First-principles data

TiGeO4 (P3121)
functional: HSE06
calculated smallest valence-to-conduction band separation at the same k-point: 6.35 eV
volumetric mass density: 2.98 g/cm3
energy above the lowest-energy combination of other phases: 39 meV atom⁻¹

Tl2BaSiS4 (P21/c), (100) surface
functional: HSE06, as a correction to r²SCAN+rVV10
electron affinity (EA) from the HSE06 hybrid functional: 2.38 eV